formula  case  method  remark  result
silanol-terminated α-cristobalite SiO<sub>2</sub>(101) (4.9 single silanols/nm²) with 0.6 OH/nm² replaced by F  1.63 nm² surface cell  r2SCAN+rVV10  -  valence band maximum of the slab relative to vacuum -8.27 eV; vacuum-aligned CBM energy of the slab -1.61 eV
Si(111) with a full top-site H termination (one H per top Si atom) after adsorbing 5.2 H per nm²  1.15 nm² surface cell  HSE06//r2SCAN+rVV10  a rebuilt layer, which a real surface needn't reach; r2SCAN+rVV10 missed its lab check on level shifts  valence band maximum of the slab relative to vacuum -5.28 eV; vacuum-aligned CBM energy of the slab -3.46 eV
HCl-dosed hydroxylated m-HfO<sub>2</sub>(001), 7.6 bridging OH/nm² before dosing and 5.7 HCl/nm² adsorbed  1.05 nm² surface cell  HSE06//r2SCAN+rVV10  a rebuilt layer, which a real surface needn't reach  valence band maximum of the slab relative to vacuum -8.85 eV; vacuum-aligned CBM energy of the slab -3.72 eV
β-Si<sub>3</sub>N<sub>4</sub>(0001) with 6.0 NH<sub>2</sub> and 6.0 NH per nm², after F-for-NH<sub>2</sub> exchange at 6.0 per nm²  1.50 nm² surface cell  HSE06//r2SCAN+rVV10  -  valence band maximum of the slab relative to vacuum -6.91 eV; vacuum-aligned CBM energy of the slab -1.86 eV
amorphous Si<sub>2</sub>N<sub>2</sub>O with NH<sub>2</sub>, OH and NH surface densities of 1.7, 3.4 and 3.4 nm⁻², respectively  etch step (*NH)2(*O)Si(OH) + HF(g) + H2O(g) → (*NH)(*O)SiF(OH) + *NH2 + H2O(g) (HF breaking the Si-N back bond, with H2O as the proton's relay), Si center, neighbors before reaction O (1.62 Å), O (1.66 Å), N (1.70 Å) and N (1.73 Å), scission of the 1.73 Å bond, 1.18 nm² cell  r2SCAN+rVV10  its edge-sharing tetrahedra may be unusually reactive; one patch of a glass that a learned potential made; one site of one small amorphous model; the surface is metastable, as it has a lower form  E<sub>HOMO</sub> − E<sub>vac</sub> of the slab (after the step, any gaseous product desorbed) -5.62 eV; lowest unoccupied energy level of the slab relative to vacuum after the reaction step and removal of any gaseous product -1.17 eV; dipole moment change Δμ<sub>z</sub> per cell (z pointing out of the surface, after minus before the step, any volatile product removed) -0.02 e Å
monolayer MoS<sub>2</sub> with 5.7 × 10¹⁴ cm⁻² of its sulfur atoms replaced by oxygen  1.40 nm² surface cell  r2SCAN+rVV10  -  valence band maximum of the slab relative to vacuum -6.11 eV; vacuum-aligned CBM energy of the slab -5.27 eV
4H-SiC(0001), with one H on each top Si atom  etch step (*C)3SiH + HCl(g) → (*C)2SiHCl + *CH (HCl breaking the Si-C back bond), 0.98 nm² cell  r2SCAN+rVV10  on the hexagonally stacked one of this polytype's two terraces  highest occupied orbital energy of the initial slab on the absolute vacuum scale -6.13 eV; vacuum-referenced lowest unoccupied eigenvalue of the slab prior to the step -3.29 eV; difference in outward supercell dipole between the transition state and the starting surface (TS minus surface) -0.22 e Å
initially clean α-Al<sub>2</sub>O<sub>3</sub>(0001) surface after adsorption of 2.9 HCl molecules per nm²  1.37 nm² surface cell  r2SCAN+rVV10  -  valence band maximum of the slab relative to vacuum -8.19 eV; vacuum-aligned CBM energy of the slab -3.24 eV